formula & space group & functional & result \\
\hline
In3SeS3 & I-43m, cubic & r²SCAN & absorption of a small sphere in water (400 to 700 nm) 3.0 μm²/μm³; absorption of a small sphere in water (700 to 1350 nm) 15 μm²/μm³ \\
K2AgS8O26 & P-1, triclinic & r²SCAN & magnetisation 0.021 T \\
Ni2Pt4Cu3 & C2/m, monoclinic & r²SCAN & electrons per atom (filled shells, Ni 3d) 8.7; band centre from the Fermi level (filled shells, Ni 3d) -2.08 eV; electrons per atom (filled shells, Pt 5d) 9.1; band centre from the Fermi level (filled shells, Pt 5d) -3.47 eV; electrons per atom (filled shells, Cu 3d) 9.7; band centre from the Fermi level (filled shells, Cu 3d) -2.58 eV \\
C8H12F6N4O6S2Zn & P-1, triclinic & r²SCAN+rVV10 & elastic constant (C24) 1.3 GPa; elastic constant (C25) -1.8 GPa; elastic constant (C26) -1.9 GPa; elastic constant (C34) -2.3 GPa; elastic constant (C35) -1.8 GPa; elastic constant (C36) 0.5 GPa \\
Zr3Tc2Au & P4/mmm, tetragonal & r²SCAN & plasma frequency 4.64 eV; rms Fermi velocity 4.83 ×10⁵ m/s; resistivity times mean free path 11.7 ×10⁻¹⁶ Ω m²; lowest plasma frequency 4.43 eV; highest plasma frequency 5.03 eV; resistivity times mean free path along best axis 10.0 ×10⁻¹⁶ Ω m² \\
LaAg12 & I4/mmm, tetragonal & r²SCAN & colour CIELAB (L*) 90; colour CIELAB (a*) -1; colour CIELAB (b*) 5; colour CIELAB (C*) 5 \\
K2IBr & Pmmn, orthorhombic & r²SCAN+rVV10 & energy above hull 8 meV/atom; cohesive energy 3.02 eV/atom; density 3.04 g/cm³; formation energy with spin-orbit coupling -1.820 eV/atom \\
La2TaPt3Si4 & P-4m2 & r²SCAN & mean interband ε2 from 800 to 2500 nm 25 \\
V4W4Mo3 & C2/m, monoclinic & r²SCAN & interband ε2 (0.5 eV) 89; interband ε2 (0.75 eV) 51; interband ε2 (1 eV) 41; interband ε2 (1.25 eV) 39; interband ε2 (1.5 eV) 32; interband ε2 (2 eV) 24 \\
NZP-type PbZr4(PO4)6 & - & r²SCAN & electrons per atom (filled shells, Pb 6s) 1.9; band centre from the valence band top (filled shells, Pb 6s) -5.18 eV; electrons per atom (filled shells, Pb 6p) 0.7; band centre from the valence band top (filled shells, Pb 6p) -3.26 eV; electrons per atom (filled shells, Zr 4d) 1.7; band centre from the valence band top (filled shells, Zr 4d) -3.77 eV \\
La4Ir3 & C2/m, monoclinic & r²SCAN & interband ε2 (3 eV) 15; interband ε2 (5 eV) 8.9 \\
Mg3Rh2AgIn3 & P-62m, hexagonal & r²SCAN & states at the Fermi level 0.40 per eV per atom \\
Zr2Ti4Zn3N3 & C2/c & r²SCAN & nearest neighbours (Ti–N) 2.04 Å; nearest neighbours (Zr–N) 2.31 Å; nearest neighbours (Zn–Zn) 2.65 Å \\
Na3Tb2DyTe6 & C2/m, monoclinic & r²SCAN+rVV10 & nearest neighbours (Dy–Te) 3.08 Å; nearest neighbours (Tb–Te) 3.09 Å; nearest neighbours (Na–Te) 3.20 Å \\
Pd5Pt4Si4 & I4/m, tetragonal & r²SCAN & elastic constant (C11) 236 GPa; elastic constant (C12) 149 GPa; elastic constant (C13) 186 GPa; elastic constant (C33) 286 GPa; elastic constant (C44) 75.0 GPa; elastic constant (C66) 43.4 GPa \\
RbKCoBr4 & P21/m, monoclinic & r²SCAN+U+rVV10 & largest spin moment within a sphere 2.59 μB \\
NbV2C & Cmcm, orthorhombic & r²SCAN & reflectance (450 nm) 53 %; reflectance (550 nm) 53 %; reflectance (633 nm) 54 %; reflectance (650 nm) 54 % \\
C13H9CoN5O5 & C2/c & r²SCAN+rVV10 & bulk over shear modulus 2.32; longitudinal sound speed 5.16 km/s; transverse sound speed 2.70 km/s; mean sound speed 3.02 km/s; Debye temperature 427 K; minimum lattice thermal conductivity 1.3 W/(m K) \\
Cs2RbEuCl6 & R-3m & HSE & calculated least direct gap 2.74 eV \\
Rb3K(TeO3)2 & P-3m1, trigonal & r²SCAN & electron effective mass 1.30 m_e \\
TaVMn2Fe2Ge2 & P-4m2, tetragonal & r²SCAN & states at Fermi level with spin-orbit coupling 0.56 per eV per atom \\
Ti2NbNi & P4/mmm, tetragonal & r²SCAN & electrons per atom (filled shells, Ti 3d) 2.9; band centre from the Fermi level (filled shells, Ti 3d) -1.78 eV; electrons per atom (filled shells, Nb 4d) 4.5; band centre from the Fermi level (filled shells, Nb 4d) -1.82 eV; electrons per atom (filled shells, Ni 3d) 8.8; band centre from the Fermi level (filled shells, Ni 3d) -2.45 eV \\
Ca2Ag3Au & Cm & r²SCAN & resistivity times mean free path along worst axis 22.0 ×10⁻¹⁶ Ω m² \\
TlFeTeO6 & P-31c, trigonal & r²SCAN+U & bulk modulus 147 GPa \\